Calculated properties

CoY2LaSr in P4/mmm, neutral yttrium on the strontium site, 30-atom host supercell | r2SCAN | density of states N(E) averaged over approximately EF ± 0.4 eV 1.132 states/eV per atom
MgScPtAu in F-43m, Ag substituting for Au, 1 in 16 | PBEsol | density of states N(E) averaged over approximately EF ± 0.4 eV 0.497 states/eV per atom
W2Ta5 in R-3m, neutral tantalum on the tungsten site, 28-atom host supercell | r2SCAN+SOC | density of states N(E) averaged over approximately EF ± 0.4 eV 0.962 states/eV per atom
GaCoGe in Pnma, arsenic at the germanium position, doped with 12.5% arsenic | PBEsol | density of states N(E) averaged over approximately EF ± 0.4 eV 0.584 states/eV per atom
Rh2AsSb in P21/c, Bi substituting for As, 12.5% Bi | mBEEF | density of states N(E) averaged over approximately EF ± 0.4 eV 0.444 states/eV per atom
Zn8RhMg3 in R3m, tin at the zinc position (site 3 of 4), doped with 3.12% tin | HSE06 | density of states N(E) averaged over approximately EF ± 0.4 eV 0.204 states/eV per atom
CuMnLi14O9 in P3 | PBEsol | density of states N(E) averaged over approximately EF ± 0.4 eV 0.399 states/eV per atom | spin polarisation in the vicinity of the Fermi level 55.01 % | largest single-site spin moment (m_max) 3.269 μ_B | alloy formation enthalpy from the P-3 parent compounds Li14Mn2O9 and Li14Cu2O9 -15.01 meV per atom
AlZr4N2 in Cmcm, neutral oxygen in an interstitial position, 28-atom host supercell | PBEsol (remark: doubtful: it relaxed to a cell whose proportions differ from the given one's by over 8%) | density of states N(E) averaged over approximately EF ± 0.4 eV 0.388 states/eV per atom
Sn6GeSi5 in Pm, Al substituting for Si (site 3 of 5), 1 in 10 | PBEsol | density of states N(E) averaged over approximately EF ± 0.4 eV 0.167 states/eV per atom
Al3Ir2 in P-3m1 | HSE06 | density of states N(E) averaged over approximately EF ± 0.4 eV 0.423 states/eV per atom
InCoSc3 in P6_3/mmc, nickel at the cobalt position, 1 of 6 replaced | r2SCAN+rVV10 | density of states N(E) averaged over approximately EF ± 0.4 eV 0.762 states/eV per atom
ferrite (elemental iron), substitutional palladium atom, doped with 3.12% palladium | r2SCAN | density of states N(E) averaged over approximately EF ± 0.4 eV 0.693 states/eV per atom | spin polarisation in the vicinity of the Fermi level -61.39 % | total spin magnetic moment of the cell 83.5 μ_B | largest single-site spin moment (m_max) 2.884 μ_B
Mn2Fe3Pt2Ni3 in P4mm, Au substituting for Ni (site 2 of 3), 16.7% Au | r2SCAN (remark: not the ground state) | density of states N(E) averaged over approximately EF ± 0.4 eV 0.647 states/eV per atom | spin polarisation in the vicinity of the Fermi level -52.34 % | total spin magnetic moment of the cell 39.54 μ_B | largest single-site spin moment (m_max) 4.068 μ_B
Sr2Rh4Sn3Bi in P-4m2 | HSE06 | density of states N(E) averaged over approximately EF ± 0.4 eV 0.453 states/eV per atom
Heusler Co2MnGa in Fm-3m, Al substituting for Mn, 1 in 8 | r2SCAN | density of states N(E) averaged over approximately EF ± 0.4 eV 0.784 states/eV per atom | spin polarisation in the vicinity of the Fermi level 5.85 % | total spin magnetic moment of the cell 32.2 μ_B | largest single-site spin moment (m_max) 3.102 μ_B
ZnAuMg2Ba in I4mm, neutral missing barium atom, 25-atom host supercell | r2SCAN | density of states N(E) averaged over approximately EF ± 0.4 eV 0.602 states/eV per atom